theta-aluminium oxide (C2/m, No. 12), (001)-plane biaxial strain: +1.6%, cell clamped out of plane | LDA | mh* (harmonic average over directions) 4.516 m_0
h-boron nitride, +1% biaxial strain parallel to (0001) | r²SCAN (remark: doubtful) | mh* (harmonic average over directions) 1.001 m_0
monoclinic Nb2O5 (niobia) (P2_1/m, No. 11), ε_[100] = -1.2%, uniaxial | optB88-vdW | mh* (harmonic average over directions) 3.826 m_0
Sn3ZnO4 (P4mm) | PBE+D3(BJ) | mh* (harmonic average over directions) 0.945 m_0